Task: estimate the DFT (r2SCAN) result for O3-NaTiO2 [R-3m] (remark: the magnetic order is undecided).
Answer: maximum on-site magnetic moment 0.67 μ_B, spontaneous magnetization 0.00 T, magnitude of the spin polarization at the Fermi level 0.00 % and energy advantage of parallel spin alignment over the best alternative arrangement -2 meV per magnetic atom

Task: estimate the r2SCAN+U result for Li2Mn3TiO8 [C2/m].
Answer: maximum on-site magnetic moment 3.33 μ_B, spontaneous magnetization 0.00 T and energy advantage of parallel spin alignment over the best alternative arrangement -17 meV per magnetic atom

Q: What does DFT (r2SCAN) give for AlFe2Ta [P4/mmm, #123]?
A: The maximum on-site magnetic moment is 1.40 μ_B, the spontaneous magnetization is 0.00 T, the magnitude of the spin polarization at the Fermi level is 0.00 % and the energy advantage of parallel spin alignment over the best alternative arrangement is -51 meV per magnetic atom.

Task: estimate the DFT (r2SCAN) result for B2CoIr5Mg2 [P4/mbm, #127].
Answer: maximum on-site magnetic moment 2.30 μ_B, spontaneous magnetization 0.00 T, magnitude of the spin polarization at the Fermi level 0.00 % and energy advantage of parallel spin alignment over the best alternative arrangement -19 meV per magnetic atom